Q: What does HSE06 give for Co2CrGaO6 (R3) ((0001) plane strained biaxially by +1.6%)?
A: The threshold energy for strong absorption (10 per micrometer) is 3.010 eV, the optical reflectance for 589 nm light is 29.43 %, the 589 nm refractive index is 3.371, the absorption index k at 589 nm is 0.000, the 193 nm refractive index is 2.156 and the absorption index k at 193 nm is 1.228.

Q: What does r2SCAN+D4 give for O2P (Im-3)?
A: The threshold energy for strong absorption (10 per micrometer) is 4.568 eV, the optical reflectance for 589 nm light is 9.883 %, the 589 nm refractive index is 1.917, the absorption index k at 589 nm is 0.000, the 193 nm refractive index is 1.429 and the absorption index k at 193 nm is 0.595.